- PF<sub>3</sub>-precovered Mo(110) (3.6 PF<sub>3</sub> per nm²) with adsorbed CHOH, 1.12 nm² cell: rev-vdW-DF2 minimum adsorbate–surface C–Mo distance 2.10 Å, minimum adsorbate–surface O–Mo distance 2.20 Å, C–H bond length in the adsorbate 1.10 Å, C–O bond length in the adsorbate 1.52 Å, O–H bond length in the adsorbate 0.98 Å